Calculated properties

the second transition state in the aqueous cleavage of the In-As bond of In(OH)2(H2O)-AsH2 (a cluster model of InAs) by water, no further explicit waters, etchant at 1 mol/L, hydrolysis; at this point: In-As breaks by B3LYP-D4/C-PCM => distance between the central In and the leaving As 3.485 Å, magnitude of the imaginary frequency ν‡ 67 cm^-1